DFT results

BaSiF6 in R-3m by r2SCAN, quasi-harmonic to first order → direction-averaged linear expansion coefficient α_L(300 K) computed with the r2SCAN functional 18.9 ppm/K, mode-averaged Grüneisen parameter at 300 K calculated with the r²SCAN functional 1.38
GeSi2O6 in P21/c by r2SCAN, quasi-harmonic to first order → direction-averaged linear expansion coefficient α_L(300 K) computed with the r2SCAN functional 10.1 ppm/K, average linear thermal expansion coefficient from 300 to 1000 K calculated with r2SCAN 11.7 ppm/K, mode-averaged Grüneisen parameter at 300 K calculated with the r²SCAN functional 0.40, r2SCAN thermal pressure coefficient at 300 K 0.80 MPa/K
CsCu5S3 in Pmma by r2SCAN, quasi-harmonic to first order → direction-averaged linear expansion coefficient α_L(300 K) computed with the r2SCAN functional 29.4 ppm/K, mode-averaged Grüneisen parameter at 300 K calculated with the r²SCAN functional 1.59, r2SCAN thermal pressure coefficient at 300 K 3.30 MPa/K
Heusler Co2MnSi by r2SCAN, quasi-harmonic to first order → direction-averaged linear expansion coefficient α_L(300 K) computed with the r2SCAN functional 8.2 ppm/K, average linear thermal expansion coefficient from 300 to 1000 K calculated with r2SCAN 9.2 ppm/K, mode-averaged Grüneisen parameter at 300 K calculated with the r²SCAN functional 1.71, r2SCAN thermal pressure coefficient at 300 K 5.70 MPa/K
NaPd2In in I4/mmm by r2SCAN, quasi-harmonic to first order → direction-averaged linear expansion coefficient α_L(300 K) computed with the r2SCAN functional 19.4 ppm/K, mode-averaged Grüneisen parameter at 300 K calculated with the r²SCAN functional 2.30, r2SCAN thermal pressure coefficient at 300 K 5.36 MPa/K
ZnSe by r2SCAN, quasi-harmonic to first order → direction-averaged linear expansion coefficient α_L(300 K) computed with the r2SCAN functional 7.9 ppm/K, average linear thermal expansion coefficient from 300 to 1000 K calculated with r2SCAN 8.4 ppm/K, mode-averaged Grüneisen parameter at 300 K calculated with the r²SCAN functional 0.88, r2SCAN thermal pressure coefficient at 300 K 1.52 MPa/K; vs experiment: linear thermal expansion coefficient 7 10⁻⁶/K (298 K, approximate value), Grüneisen parameter 0 (zincblende, low-temperature limit, from thermal expansion)
PtAlGe in F-43m by r2SCAN, quasi-harmonic to first order → direction-averaged linear expansion coefficient α_L(300 K) computed with the r2SCAN functional 9.2 ppm/K, average linear thermal expansion coefficient from 300 to 1000 K calculated with r2SCAN 9.7 ppm/K, mode-averaged Grüneisen parameter at 300 K calculated with the r²SCAN functional 1.65, r2SCAN thermal pressure coefficient at 300 K 3.70 MPa/K
Ca2ErGa3 in Cmcm by r2SCAN, quasi-harmonic to first order → direction-averaged linear expansion coefficient α_L(300 K) computed with the r2SCAN functional 15.4 ppm/K, average linear thermal expansion coefficient from 300 to 1000 K calculated with r2SCAN 16.1 ppm/K, mode-averaged Grüneisen parameter at 300 K calculated with the r²SCAN functional 1.35, r2SCAN thermal pressure coefficient at 300 K 2.20 MPa/K
WTcSb in F-43m by r2SCAN, quasi-harmonic to first order → direction-averaged linear expansion coefficient α_L(300 K) computed with the r2SCAN functional 5.7 ppm/K, average linear thermal expansion coefficient from 300 to 1000 K calculated with r2SCAN 5.9 ppm/K, mode-averaged Grüneisen parameter at 300 K calculated with the r²SCAN functional 1.68
NaBaIrH6 in F-43m by r2SCAN, quasi-harmonic to first order → direction-averaged linear expansion coefficient α_L(300 K) computed with the r2SCAN functional 26.6 ppm/K, mode-averaged Grüneisen parameter at 300 K calculated with the r²SCAN functional 1.68, r2SCAN thermal pressure coefficient at 300 K 2.67 MPa/K
YAl2C2 in P-3m1 by r2SCAN, quasi-harmonic to first order → direction-averaged linear expansion coefficient α_L(300 K) computed with the r2SCAN functional 7.4 ppm/K, average linear thermal expansion coefficient from 300 to 1000 K calculated with r2SCAN 9.1 ppm/K, mode-averaged Grüneisen parameter at 300 K calculated with the r²SCAN functional 1.42, r2SCAN thermal pressure coefficient at 300 K 3.39 MPa/K
NaAgTe in P4/nmm by r2SCAN+rVV10, quasi-harmonic to first order → direction-averaged linear expansion coefficient α_L(300 K) computed with the r2SCAN functional 32.3 ppm/K, mode-averaged Gruneisen parameter ⟨γ⟩ at T = 300 K (vdW-corrected r2SCAN) 2.02, r2SCAN thermal pressure coefficient at 300 K 3.25 MPa/K
ZnAl2S4 in I-42m by r2SCAN, quasi-harmonic to first order → direction-averaged linear expansion coefficient α_L(300 K) computed with the r2SCAN functional 6.6 ppm/K, average linear thermal expansion coefficient from 300 to 1000 K calculated with r2SCAN 7.6 ppm/K, mode-averaged Grüneisen parameter at 300 K calculated with the r²SCAN functional 0.61
SrS3 in P-42_1m by r2SCAN, quasi-harmonic to first order → direction-averaged linear expansion coefficient α_L(300 K) computed with the r2SCAN functional 23.4 ppm/K, mode-averaged Grüneisen parameter at 300 K calculated with the r²SCAN functional 1.73
Li2SiF6 in P321 by r2SCAN, quasi-harmonic to first order → direction-averaged linear expansion coefficient α_L(300 K) computed with the r2SCAN functional 32.5 ppm/K, mode-averaged Grüneisen parameter at 300 K calculated with the r²SCAN functional 1.45, r2SCAN thermal pressure coefficient at 300 K 4.60 MPa/K
MgTcP in P4/nmm by r2SCAN, quasi-harmonic to first order → direction-averaged linear expansion coefficient α_L(300 K) computed with the r2SCAN functional 8.6 ppm/K, average linear thermal expansion coefficient from 300 to 1000 K calculated with r2SCAN 9.4 ppm/K, mode-averaged Grüneisen parameter at 300 K calculated with the r²SCAN functional 1.43, r2SCAN thermal pressure coefficient at 300 K 3.31 MPa/K
LiPd2Ga3 in P-3m1 by r2SCAN, quasi-harmonic to first order → direction-averaged linear expansion coefficient α_L(300 K) computed with the r2SCAN functional 20.1 ppm/K, mode-averaged Grüneisen parameter at 300 K calculated with the r²SCAN functional 2.42, r2SCAN thermal pressure coefficient at 300 K 6.53 MPa/K
BaTb2CoO5 in Immm by r2SCAN, quasi-harmonic to first order → direction-averaged linear expansion coefficient α_L(300 K) computed with the r2SCAN functional 10.8 ppm/K, average linear thermal expansion coefficient from 300 to 1000 K calculated with r2SCAN 11.9 ppm/K, mode-averaged Grüneisen parameter at 300 K calculated with the r²SCAN functional 1.81, r2SCAN thermal pressure coefficient at 300 K 4.56 MPa/K
cubic LiZnSb by r2SCAN, quasi-harmonic to first order → direction-averaged linear expansion coefficient α_L(300 K) computed with the r2SCAN functional 18.0 ppm/K, average linear thermal expansion coefficient from 300 to 1000 K calculated with r2SCAN 19.0 ppm/K, mode-averaged Grüneisen parameter at 300 K calculated with the r²SCAN functional 1.38
cubic NiP2 in Pa-3 by r2SCAN, quasi-harmonic to first order → direction-averaged linear expansion coefficient α_L(300 K) computed with the r2SCAN functional 7.3 ppm/K, average linear thermal expansion coefficient from 300 to 1000 K calculated with r2SCAN 8.4 ppm/K, mode-averaged Grüneisen parameter at 300 K calculated with the r²SCAN functional 1.31, r2SCAN thermal pressure coefficient at 300 K 3.34 MPa/K
TcCdB4 in Pbam by r2SCAN, quasi-harmonic to first order → direction-averaged linear expansion coefficient α_L(300 K) computed with the r2SCAN functional 7.0 ppm/K, average linear thermal expansion coefficient from 300 to 1000 K calculated with r2SCAN 8.7 ppm/K, mode-averaged Grüneisen parameter at 300 K calculated with the r²SCAN functional 1.56, r2SCAN thermal pressure coefficient at 300 K 4.41 MPa/K
γ-Ag10Te4Br3 by r2SCAN, quasi-harmonic to first order → direction-averaged linear expansion coefficient α_L(300 K) computed with the r2SCAN functional 27.1 ppm/K, mode-averaged Grüneisen parameter at 300 K calculated with the r²SCAN functional 2.01, r2SCAN thermal pressure coefficient at 300 K 3.29 MPa/K, linear thermal expansion coefficient along the a axis at 300 K (r2SCAN) -2.1 ppm/K, r2SCAN b-axis CTE at 300 K 62.4 ppm/K, c-axis CTE at 300 K (r2SCAN) 21.0 ppm/K
SmNbO4 in P2/c by r2SCAN, quasi-harmonic to first order → direction-averaged linear expansion coefficient α_L(300 K) computed with the r2SCAN functional 7.2 ppm/K, average linear thermal expansion coefficient from 300 to 1000 K calculated with r2SCAN 8.3 ppm/K, mode-averaged Grüneisen parameter at 300 K calculated with the r²SCAN functional 1.35, r2SCAN thermal pressure coefficient at 300 K 3.34 MPa/K
NASICON-type RbSn2(PO4)3 by r2SCAN, quasi-harmonic to first order → direction-averaged linear expansion coefficient α_L(300 K) computed with the r2SCAN functional 7.0 ppm/K, average linear thermal expansion coefficient from 300 to 1000 K calculated with r2SCAN 8.6 ppm/K, mode-averaged Grüneisen parameter at 300 K calculated with the r²SCAN functional 0.62, r2SCAN thermal pressure coefficient at 300 K 1.26 MPa/K, linear thermal expansion coefficient along the a axis at 300 K (r2SCAN) 9.5 ppm/K, r2SCAN b-axis CTE at 300 K 9.5 ppm/K
2H-AlP by r2SCAN, quasi-harmonic to first order → direction-averaged linear expansion coefficient α_L(300 K) computed with the r2SCAN functional 3.5 ppm/K, average linear thermal expansion coefficient from 300 to 1000 K calculated with r2SCAN 4.5 ppm/K, mode-averaged Grüneisen parameter at 300 K calculated with the r²SCAN functional 0.56; vs experiment: AlP (zinc blende, F-43m): linear thermal expansion coefficient 4.5 10⁻⁶/K
KBa2LuSi2O8 in C2/c by r2SCAN, quasi-harmonic to first order → direction-averaged linear expansion coefficient α_L(300 K) computed with the r2SCAN functional 12.5 ppm/K, average linear thermal expansion coefficient from 300 to 1000 K calculated with r2SCAN 13.6 ppm/K, mode-averaged Grüneisen parameter at 300 K calculated with the r²SCAN functional 1.57, r2SCAN thermal pressure coefficient at 300 K 3.21 MPa/K
Sr2ZnSi2O7 in P-421m by r2SCAN, quasi-harmonic to first order → direction-averaged linear expansion coefficient α_L(300 K) computed with the r2SCAN functional 8.9 ppm/K, average linear thermal expansion coefficient from 300 to 1000 K calculated with r2SCAN 10.1 ppm/K, mode-averaged Grüneisen parameter at 300 K calculated with the r²SCAN functional 1.19, r2SCAN thermal pressure coefficient at 300 K 2.53 MPa/K
TbPO4 in P21/c by r2SCAN, quasi-harmonic to first order → direction-averaged linear expansion coefficient α_L(300 K) computed with the r2SCAN functional 7.6 ppm/K, average linear thermal expansion coefficient from 300 to 1000 K calculated with r2SCAN 8.7 ppm/K, mode-averaged Grüneisen parameter at 300 K calculated with the r²SCAN functional 1.26, r2SCAN thermal pressure coefficient at 300 K 3.04 MPa/K
YNiC in P4_2/mmc by r2SCAN, quasi-harmonic to first order → direction-averaged linear expansion coefficient α_L(300 K) computed with the r2SCAN functional 6.2 ppm/K, average linear thermal expansion coefficient from 300 to 1000 K calculated with r2SCAN 7.3 ppm/K, mode-averaged Grüneisen parameter at 300 K calculated with the r²SCAN functional 1.15, r2SCAN thermal pressure coefficient at 300 K 2.55 MPa/K
Th2Os3Al9 in Cmcm by r2SCAN, quasi-harmonic to first order → direction-averaged linear expansion coefficient α_L(300 K) computed with the r2SCAN functional 8.0 ppm/K, average linear thermal expansion coefficient from 300 to 1000 K calculated with r2SCAN 8.7 ppm/K, mode-averaged Grüneisen parameter at 300 K calculated with the r²SCAN functional 1.57, r2SCAN thermal pressure coefficient at 300 K 3.39 MPa/K
TlSe-type KInS2 in I4/mcm by r2SCAN, quasi-harmonic to first order → direction-averaged linear expansion coefficient α_L(300 K) computed with the r2SCAN functional 24.6 ppm/K, mode-averaged Grüneisen parameter at 300 K calculated with the r²SCAN functional 1.25, linear thermal expansion coefficient along the a axis at 300 K (r2SCAN) 31.7 ppm/K, r2SCAN b-axis CTE at 300 K 31.7 ppm/K, c-axis CTE at 300 K (r2SCAN) 10.5 ppm/K
Sr2FeSi2O7 in P-421m by r2SCAN, quasi-harmonic to first order → direction-averaged linear expansion coefficient α_L(300 K) computed with the r2SCAN functional 8.5 ppm/K, average linear thermal expansion coefficient from 300 to 1000 K calculated with r2SCAN 9.7 ppm/K, mode-averaged Grüneisen parameter at 300 K calculated with the r²SCAN functional 1.10, r2SCAN thermal pressure coefficient at 300 K 2.31 MPa/K